wurtzite-phase Al0.67Sc0.33N (0001) layer between two grounded Ti-terminated TiN (111) contacts, 8 cation planes thick, ordered alloy with zigzag chains of the rarer cation, rock-salt TiN strained to fit the film, abrupt single-domain model, with Pt in place of the metal of the electrode's first plane at its top interface, polarized toward the top interface, planes counted from the interface that the polarization points away from; r2SCAN+rVV10 (remark: not checked against measurements; the electrode is strained by up to 5.6%; an electrode reconstructed); layer-averaged cation Bader charge (cation layer 1): 2.15 e; layer-averaged cation Bader charge (cation layer 2): 2.23 e; layer-averaged cation Bader charge (cation layer 3): 2.23 e; layer-averaged cation Bader charge (cation layer 4): 2.22 e; layer-averaged cation Bader charge (cation layer 5): 2.22 e; layer-averaged cation Bader charge (cation layer 6): 2.23 e
tetragonal P4mm PbZr0.5Ti0.5O3(001) ferroelectric capacitor with Rh(001) electrodes under short-circuit boundary conditions, 16 cation planes thick, ending in (Zr,Ti)O2 below and PbO above, ordered alloy, fcc Rh strained to fit the film, single domain, polarized toward the top interface, planes counted from the interface that the polarization points away from; r2SCAN+rVV10 (remark: not checked against measurements; the electrode is strained by up to 6.0%); layer-averaged cation Bader charge (cation layer 1): 2.37 e; layer-averaged cation Bader charge (cation layer 2): 1.41 e; layer-averaged cation Bader charge (cation layer 3): 2.45 e; layer-averaged cation Bader charge (cation layer 4): 1.40 e; layer-averaged cation Bader charge (cation layer 5): 2.46 e; layer-averaged cation Bader charge (cation layer 6): 1.40 e
wurtzite-phase Ga0.67Sc0.33N (0001) layer between two grounded N-terminated VN (111) contacts, film thickness: 8 cation planes, alloy order: zigzag minority-cation chains, electrodes: rock-salt VN strained to the film, interfaces: abrupt, single domain, plane order: tail to head of P; r2SCAN+rVV10 (remark: not checked against measurements; an electrode reconstructed); layer-averaged cation Bader charge (cation layer 1): 1.70 e; layer-averaged cation Bader charge (cation layer 2): 1.71 e; layer-averaged cation Bader charge (cation layer 3): 1.70 e; layer-averaged cation Bader charge (cation layer 4): 1.70 e; layer-averaged cation Bader charge (cation layer 5): 1.69 e; layer-averaged cation Bader charge (cation layer 6): 1.70 e
tetragonal P4mm PbZr0.5Ti0.5O3(001) ferroelectric capacitor with Au(001) electrodes under short-circuit boundary conditions, 17 cation planes thick, ending in PbO, ordered alloy, fcc Au strained to fit the film, abrupt single-domain model, planes counted from the interface that the polarization points away from; r2SCAN+rVV10 (remark: not checked against measurements); layer-averaged cation Bader charge (cation layer 1): 1.40 e; layer-averaged cation Bader charge (cation layer 2): 2.47 e; layer-averaged cation Bader charge (cation layer 3): 1.40 e; layer-averaged cation Bader charge (cation layer 4): 2.47 e; layer-averaged cation Bader charge (cation layer 5): 1.40 e; layer-averaged cation Bader charge (cation layer 6): 2.47 e